Within DFT (r2SCAN), Ba1 Ir1 Mg1 O6 Sr1 in #216 is found to have a theoretical density of 7.00 g cm⁻³, an energy relative to competing phases of 7 meV atom⁻¹ and an energy of cohesion of 5.28 eV atom⁻¹.